H-transfer step from adsorbed CH3 to the Ru(10-15) surface, CH3* → CH2* + H*
functional: r²SCAN+rVV10//rev-vdW-DF2
remark: the same calculation in rev-vdW-DF2 missed its lab check
ETS − EIS, with the adsorbed reactant as initial state: 0.57 eV

the reaction cyclo[C(CH2CH3)CHCH(O)CHCHCH]* → cyclo[C(CHCH3)CHCH(O)CHCHCH]* + H* on Mo(111)
functional: rev-vdW-DF2
remark: this method missed its lab check
ETS − EIS, with the adsorbed reactant as initial state: 0.19 eV

H-transfer step from adsorbed CHCOH to the Rh(211) surface, CHCOH* → CCOH* + H*
functional: r²SCAN+rVV10//rev-vdW-DF2
remark: the same calculation in rev-vdW-DF2 missed its lab check; the slab's lower magnetic state isn't used
ETS − EIS, with the adsorbed reactant as initial state: 0.38 eV
energy of the activated complex relative to the reactant in the gas phase: -3.84 eV